DFT results

With RPBE ΔSCF on r2SCAN+rVV10 geometries, we obtain for a surface Ru atom (bonded to O and 9 Ru, and to Zn of the adsorbate; 1.1 Å below the adsorbate-free surface's top heavy atom; one of 3 alike) beside the adsorbed product of the step ZnEt2 → ZnEt* + Et* on 0.25 ML O(hcp)/Ru(0001)-(2×2) (adsorption density 0.99 nm⁻²) (remark: its lab check passed, but had no case like this; the product may have lower forms) a Ru 3d5/2 BE (vs. EF, one-point calibration to experiment) of 280.00 eV and a Ru 3d5/2 CLS relative to the substrate component of 0.01 eV.